Task: estimate the DFT (PBEsol) result for Ga4Al2As3P3 (space group P3m1) (remark: doubtful).
Answer: conduction-band effective mass 0.12 mₑ